DFT results

Formula, Symmetry, Case, Theory, "F LVM energy (lowest of 3 modes, fixed host) [meV]", "F vibrational energy ħω (middle of three modes, frozen host lattice) [meV]", Highest F vibrational frequency ħω in the rigid-lattice approximation [meV]
Ta2AlC, P63/mmc, "F trapped at a vacancy of C, F next to 3 Ta and 3 Al", r2SCAN, 38, 53, 53
titanium carbide TiC, Fm-3m, "F bound to the Ti vacancy, 5 Ti and 2 C around the F atom, C of the host moved out of lattice position", r2SCAN, 37, 37, 45
Co, P63/mmc, "fluorine interstitial defect, ferromagnetic, energetically preferred site, F with 6 Co neighbors", RPBE, 38, 44, 44